formula  case  functional  remark  ΔEB(O 1s, initial state) with respect to the pristine-film O average [eV]  initial-state O 1s core-level binding energy shift relative to the same atom in the defect-free structure [eV]
a-InGaZnO4 obtained at a quenching rate of 3 K ps⁻¹  O atom (bonded to 2 In and 2 Ga; 2.75 Å from the defect) at an O vacancy holding one H (charge +1; as H on metal; the missing O was bonded to 3 In and 1 Zn; nearest metals Zn at 2.0 Å, In at 2.0 Å, In at 2.7 Å, In at 3.1 Å and Ga at 3.3 Å)  r2SCAN meta-GGA  not checked against measurements; a learned potential made the glass; without the cell's charged background, about 0.2 eV higher per unit of positive charge; with the core hole its sign may differ  -0.17  0.03